DFT results

monoclinic HfO2 (P21/c), Ba on Hf's site next to W on Hf's site, charge +1, spin 1/2, about C1 symmetry
functional: HSE
remark: a lower, rearranged state exists
total spin population on the Ba atoms: 0.02 electrons
total spin population on the Hf atoms: -0.03 electrons
total spin population on the O atoms: 1.01 electrons
total spin population on the W atoms: 0.00 electrons